Computed values

Compound, Space group, System, Method, Lattice strain perpendicular to the (0001) planes [%]
Sb3AsS3, "R-3m, No. 166", -1.5% biaxial strain in the (0001) plane, r²SCAN+D3(BJ), 2.228
gray As, R-3m, +2.4% biaxial strain in the (0001) plane, r²SCAN+D3(BJ), -3.251
CoPtCu5, "R3m, No. 160", +1.2% biaxial strain in the (0001) plane, DFT (r2SCAN), -0.857
In3Al3P2As4, "P3m1, No. 156", +1.5% biaxial strain in the (0001) plane, hybrid DFT (HSE06), -0.788
Ga7AlS8, "P3m1, No. 156", -1% biaxial strain in the (0001) plane, HSE06+D3, 0.449
HfW4Si3C8, "P3m1, No. 156", +1.5% biaxial strain in the (0001) plane, DFT (r2SCAN), -1.002
Hf3C2Sb, "P6_3/mmc, No. 194", -0.75% biaxial strain in the (0001) plane, DFT (r2SCAN), 0.505
TiWAl10, "P312, No. 149", +1.5% biaxial strain in the (0001) plane, DFT-PBEsol, -0.852
InSb4Te7, "P-3m1, No. 164", +1.6% biaxial strain in the (0001) plane, r²SCAN+D3(BJ), -1.934
NbS2, R-3m, +1.2% biaxial strain in the (0001) plane, r²SCAN+D3(BJ), -0.486
Ta3CrAl2C2, P3m1, +2% biaxial strain in the (0001) plane, DFT (r2SCAN), -1.574
Mn2Ga2Si, "P-3m1, No. 164", -3% biaxial strain in the (0001) plane, DFT-PBEsol, 1.201
Ni3ZnO7, "R-3, No. 148", +1% biaxial strain in the (0001) plane, hybrid DFT (HSE06), -0.980
Ga3AlAs3Sb, "R3m, No. 160", +2.4% biaxial strain in the (0001) plane, hybrid DFT (HSE06), -1.015
RuIr, "P-3m1, No. 164", -1% biaxial strain in the (0001) plane, DFT (r2SCAN), 0.684
Ge2Bi2S5, "P-3m1, No. 164", -1.2% biaxial strain in the (0001) plane, r²SCAN+rVV10, 1.116
Nb3MoN4, "P-6m2, No. 187", +1% biaxial strain in the (0001) plane, DFT (r2SCAN), -0.557
In2Ga2BAs5, "R3m, No. 160", -3% biaxial strain in the (0001) plane, DFT (r2SCAN), 1.450
Na5H4F, R-3m, -0.5% biaxial strain in the (0001) plane, hybrid DFT (HSE06), 0.196
MnCo3, "P6_3/mmc, No. 194", +1% biaxial strain in the (0001) plane, DFT-PBEsol, -0.577
3R-tantalum carbosulfide, -, +1% biaxial strain in the (0001) plane, r²SCAN+D3(BJ), -0.714
CdZnSe2, "P3m1, No. 156", -1.2% biaxial strain in the (0001) plane, DFT-PBEsol, 0.889
AuCuFe2O4, "P-6m2, No. 187", -1.2% biaxial strain in the (0001) plane, DFT (r2SCAN), 0.626
Pb2CdSn2S5, "R-3m, No. 166", -0.5% biaxial strain in the (0001) plane, hybrid DFT (HSE06), 0.508
TaWMo2Se8, "P-6m2, No. 187", -1.5% biaxial strain in the (0001) plane, r²SCAN+rVV10, 0.638
Nb2ZrSeTe5, P3m1, -2.4% biaxial strain in the (0001) plane, r²SCAN+D3(BJ), 1.623
Hf4AlC2Se, "P-6m2, No. 187", +0.75% biaxial strain in the (0001) plane, DFT (r2SCAN), -0.420
Zr5Se8Te2, "P3m1, No. 156", -2% biaxial strain in the (0001) plane, r²SCAN+rVV10, 0.982
Nb2Re2S5Te3, "P3m1, No. 156", +1% biaxial strain in the (0001) plane, r²SCAN+D3(BJ), -0.629
C14 YOs2, "P6_3/mmc, No. 194", +1.2% biaxial strain in the (0001) plane, DFT (r2SCAN), -1.612
Cd7ZnSeTe7, R3m, -1% biaxial strain in the (0001) plane, DFT (r2SCAN), 0.795
Fe4PtNi, "P6/mmm, No. 191", -1% biaxial strain in the (0001) plane, DFT-PBEsol, 0.397